Be3NbNi2 [P6/mmm, no. 191]
functional: the learned potential PET-OMATPES, at its own relaxed structure and not DFT's
volume in a learned potential, at its own relaxed structure: 10.56 Å³ per atom
formation energy in a learned potential, at its own relaxed structures: -0.348 eV per atom
energy above rivals in a learned potential, at its own relaxed structures: 56 meV per atom